Calculated properties

1. YBiCr2O6 (R3): DFT (PBE) maximum local spin moment 2.712 μB
2. PbGeO2 (Cm): rev-vdW-DF2 average volume per atom 18 Å^3/atom
3. Fe2GeS2Se (Pc): GLLB-SC (remark: doubtful) direction-averaged hole mass mh (harmonic mean) 0.568 m_0
4. GaAgSeTe (Cc), -1.2% biaxial strain in the (001) plane: GLLB-SC direction-averaged hole mass mh (harmonic mean) 0.164 m_0
5. Zn3Ca2Se2Te3 (R3m): r2SCAN meta-GGA average volume per atom 31 Å^3/atom
6. Ti3HfSi4 (Pmmm), -1% biaxial strain in the (010) plane: DFT (PBEsol) unit cell dimension a 3.624 Å, lattice constant b 4.320 Å, c 7.532 Å, ρ 6.117 g/cm3, avg. NN distance rNN 2.594 Å, min. Hf–1NN distance 2.666 Å
7. titanium orthosilicate (TiSiO4) (F-43m), +1.2% shear strain between [110] and [001]: PW91 (remark: doubtful) direction-averaged hole mass mh (harmonic mean) 1.565 m_0
8. CoRh (P-6m2), +1% biaxial strain in the (0001) plane: DFT (PBEsol) D(E) averaged from about 0.2 eV below to about 0.2 eV above EF 1.157 states/eV per atom, average electron speed at the Fermi level 3.434 10⁵ m/s, spin polarisation of the electronic states near the Fermi level -17.77 %, maximum local spin moment 1.979 μB
9. Ca2Pb3Sn3 (P-4m2), +1.5% biaxial strain in the (001) plane, other dimensions held: DFT (PBEsol) calculated energy band gap 0.0 eV
10. FeCo3 (Pm-3m), on the lattice of Pt3Fe: DFT (PBEsol) (remark: doubtful: the average over energy may be far from the value at the Fermi level itself, and can even change the other way) D(E) averaged from about 0.2 eV below to about 0.2 eV above EF 1.381 states/eV per atom
11. AlGaNP (Cm), +1.6% biaxial strain in the (001) plane, other dimensions held: r2SCAN meta-GGA avg. NN distance rNN 2.074 Å, min. P–1NN distance 2.250 Å, first-shell P bond distance (max.) 2.404 Å
12. Pb2STe (C2/m): DFT (PBEsol) (remark: doubtful) conduction-band effective mass 0.13 m_0
13. LaCoSi2O7 (Cmme): r2SCAN meta-GGA maximum local spin moment 1.880 μB
14. TiLi8O6 (R-3), at 9 GPa: PET-MAD-S 1.6 (machine-learned potential) average volume per atom 8 Å^3/atom
15. MoWO6, freestanding sheet, +1.5% biaxial strain in its plane: revTPSS (remark: doubtful) CBM depth below vacuum 6.8 eV
16. MnCo2Fe2 (I4mm): DFT-LDA D(E) averaged from about 0.2 eV below to about 0.2 eV above EF 1.522 states/eV per atom
17. NiCo2Pd (P21/m): DFT (PBEsol) mean bond length between the Pd site and its 12 nearest neighbours 2.592 Å
18. ceria (ceric oxide) (Fm-3m), +1% uniaxial strain along [110]: DFT (PBE) ρ 6.963 g/cm3, avg. NN distance rNN 2.360 Å, min. O–1NN distance 2.360 Å, first-shell O bond distance (max.) 2.383 Å, ⟨ε⊥⟩ -0.343 %; vs measured: unstrained CeO2 (cubic, Fm-3m): density 7.13 g/cm³ (polycrystal, 294 K)
19. Ga5InP3As3 (Pm), -1.5% uniaxial strain along [100]: GFN1-xTB (tight binding) strain-induced change in total energy 1.326 meV/atom, longitudinal stress in uniaxial tension (+) or compression (−) -1.249 GPa
20. TiZrSi2 (Pmn21), +1% biaxial strain in the (010) plane: DFT (PBE) average volume per atom 17 Å^3/atom
21. hafnium titanate (HfTiO4) (I-4m2): HSEsol calculated energy band gap 3.8 eV; vs measured: HfTiO4 (orthorhombic, Pbcn): optical gap 3.42 eV (film, annealed, indirect allowed transition, XPS Hf:Ti 0.38:0.62, optical absorption)
22. AlCuCs2Br6 (P4/mmm): revPBE calculated energy band gap 0.0 eV
23. AlIn5P4As2 (Cm): PET-MAD-S 1.6 (machine-learned potential) GH 30.11 GPa, Young's modulus E in the Hill approximation 78.00 GPa
24. Pb2ZrTiO6 (P4mm), +1.6% uniaxial strain along [100]: DFT (PBE) calculated direct gap Eg,dir 2.719 eV
25. W3MoS8 (Pm): PBE+D3(BJ) mean bond length between the S site and its 3 nearest neighbours 2.433 Å
26. Ta3Hf2C5 (R-3m), +1% biaxial strain in the (0001) plane: SevenNet-l3i5 (machine-learned potential) average volume per atom 12 Å^3/atom
27. lead(II) zirconate (PbZrO3) (Amm2), at 3 GPa: r2SCAN meta-GGA calculated direct gap Eg,dir 3.318 eV
28. WMoS4, sheet, -0.75% biaxial strain in its plane: HSE06@PBE CBM depth below vacuum 3.6 eV
29. SnGe (I212121), -1.6% biaxial strain in the (001) plane: PET-OMat-S (machine-learned potential) strain-induced change in total energy 3.637 meV/atom, mean in-plane stress σ∥ (positive = tensile) -1.237 GPa
30. Nb2Ta4N3 (Cm): DFT (PBEsol) D(E) averaged from about 0.2 eV below to about 0.2 eV above EF 0.365 states/eV per atom
31. GeSiO4 (Cmmm): DFT (PBEsol) relative permittivity εr (electronic contribution, averaged over directions) 4.015
32. Ni2PdPt (R3m), on the lattice of FePdNi2: WC magnetic moment 0.4 μB per atom